ωB97M-V//ωB97X-D3(BJ) run on reaction GeF2(NH2)(g) + e⁻ → GeF2⁺(g) + NH2(g) + 2e⁻ (remark: not checked against measurements) finished: thermochemical threshold energy at 0 K = 12.82 eV
PBE0-D3(BJ)//ωB97X-D3(BJ) run on gas-phase EI fragmentation CF3CF=CHF + e⁻ → [F]⁺ + CF3CCHF + 2e⁻, parent molecule: (Z)-1,2,3,3,3-pentafluoropropene finished: thermochemical threshold energy at 0 K = 22.55 eV
B2GP-PLYP-D3(BJ)//ωB97X-D3(BJ) run on gas-phase dissociative electron attachment e⁻ + MoCpCl2 → MoCpCl + Cl⁻ (remark: not checked against measurements) finished: thermochemical threshold energy at 0 K = 0.28 eV
r2SCAN-D4//ωB97X-D3(BJ) run on gas-phase ion-pair formation e⁻ + Ru(CO)(CNMe) → Ru(CNMe)⁻ + CO⁺ + e⁻, CNMe: methyl isocyanide (remark: not checked against measurements; a ground state's spin is unsure) finished: thermochemical threshold energy at 0 K = 15.13 eV
B2GP-PLYP-D3(BJ)//ωB97X-D3(BJ) run on the gas-phase dissociative ionization e⁻ + SnEt3Cl → SnEt2Cl + C2H5⁺ + 2 e⁻ (remark: not checked against measurements) finished: thermochemical threshold energy at 0 K = 10.79 eV
CCSD(T)//ωB97X-D3(BJ) run on the gas-phase ion-pair formation e⁻ + CHCl=CHCl → CHClCH⁺ (rearranged) + Cl⁻ + e⁻, parent molecule: (Z)-1,2-dichloroethylene (remark: not checked against measurements) finished: thermochemical threshold energy at 0 K = 8.49 eV
ωB97M-V//ωB97X-D3(BJ) run on the gas-phase dissociative electron attachment e⁻ + Sn(iPr)(NMe2)2 → Sn(iPr)(NMe2)⁻ + NMe2 (remark: not checked against measurements) finished: thermochemical threshold energy at 0 K = 0.54 eV
ωB97M-V//ωB97X-D3(BJ) run on gas-phase negative ion formation via e⁻ + SnH3F → SnH3⁻ + F (remark: not checked against measurements) finished: thermochemical threshold energy at 0 K = 3.15 eV
PBE0-D3(BJ)//ωB97X-D3(BJ) run on gas-phase dissociative ionization e⁻ + ZnEt(iPr) → Zn(iPr) + C2H5⁺ + 2 e⁻ (remark: not checked against measurements) finished: thermochemical threshold energy at 0 K = 10.75 eV
CCSD(T)//ωB97X-D3(BJ) run on gas-phase reaction e + SiCl(NH2)3 → NH2⁺ + SiCl(NH2)2 + 2e (remark: not checked against measurements) finished: thermochemical threshold energy at 0 K = 15.92 eV
r2SCAN-D4//ωB97X-D3(BJ) run on the gas-phase ion-pair formation e⁻ + MoCl(CO)2 → Mo(CO)2⁺ + Cl⁻ + e⁻ (remark: not checked against measurements; a ground state's spin is unsure) finished: thermochemical threshold energy at 0 K = 8.07 eV
CCSD(T)//ωB97X-D3(BJ) run on O⁻ production from gas-phase OH by electron attachment with H atom loss (remark: not checked against measurements) finished: thermochemical threshold energy at 0 K = 2.95 eV
ωB97M-V//ωB97X-D3(BJ) run on gas-phase dissociative ionization e⁻ + GeF4(NMe3) → GeF3(NMe3) + F⁺ + 2 e⁻ (remark: not checked against measurements) finished: thermochemical threshold energy at 0 K = 22.68 eV
B2GP-PLYP-D3(BJ)//ωB97X-D3(BJ) run on the gas-phase dissociative ionization e⁻ + HfCp2F2 → HfCp2F⁺ + F + 2 e⁻ (remark: not checked against measurements) finished: thermochemical threshold energy at 0 K = 12.05 eV
r2SCAN-D4//ωB97X-D3(BJ) run on gas-phase dissociative electron attachment e⁻ + ZnMe2(NCMe) → ZnMe(NCMe)⁻ (as loosely held pieces) + CH3, NCMe: acetonitrile (remark: not checked against measurements) finished: thermochemical threshold energy at 0 K = 1.94 eV
B2GP-PLYP-D3(BJ)//ωB97X-D3(BJ) run on gas-phase ion-pair process e⁻ + Re(OH)2 → Re(OH)⁺ + OH⁻ + e⁻ (remark: not checked against measurements; includes a large, rough spin-orbit shift; a ground state's spin is unsure) finished: thermochemical threshold energy at 0 K = 10.65 eV
ωB97M-V//ωB97X-D3(BJ) run on gas-phase ion-pair formation e⁻ + Zr(vinyl)4 → Zr(vinyl)3⁺ (rearranged) + C2H3⁻ + e⁻ (remark: not checked against measurements) finished: thermochemical threshold energy at 0 K = 8.21 eV
B2GP-PLYP-D3(BJ)//ωB97X-D3(BJ) run on gas-phase dissociative ionization e⁻ + Y(MeCp)2 → Y(MeCp) + MeCp⁺ + 2 e⁻ (remark: not checked against measurements; a ground state's spin is unsure) finished: thermochemical threshold energy at 0 K = 12.07 eV
ωB97M-V//ωB97X-D3(BJ) run on the gas-phase ion-pair formation e⁻ + LaH(OMe)2 → La(OMe)2⁺ + H⁻ + e⁻ (remark: not checked against measurements) finished: thermochemical threshold energy at 0 K = 6.84 eV
PBE0-D3(BJ)//ωB97X-D3(BJ) run on dissociative electron attachment to gas-phase TaO(OH) forming OH⁻ and TaO (remark: not checked against measurements) finished: thermochemical threshold energy at 0 K = 3.47 eV
r2SCAN-D4//ωB97X-D3(BJ) run on the gas-phase dissociative electron attachment e⁻ + TaO(NH2)3 → Ta(NH2)3⁻ + O (remark: not checked against measurements) finished: thermochemical threshold energy at 0 K = 8.60 eV
ωB97M-V//ωB97X-D3(BJ) run on electron-induced ion-pair dissociation of gaseous RuBr2(CO)4 into CO⁺ and RuBr2(CO)3⁻ (remark: not checked against measurements) finished: thermochemical threshold energy at 0 K = 12.64 eV
PBE0-D3(BJ)//ωB97X-D3(BJ) run on gas-phase reaction e + BiI2 → BiI + I⁺ + 2e (remark: not checked against measurements) finished: thermochemical threshold energy at 0 K = 12.16 eV
PBE0-D3(BJ)//ωB97X-D3(BJ) run on the gas-phase dissociative ionization e⁻ + GeFBr3 → GeFBr2⁺ + Br + 2 e⁻ (remark: not checked against measurements) finished: thermochemical threshold energy at 0 K = 11.71 eV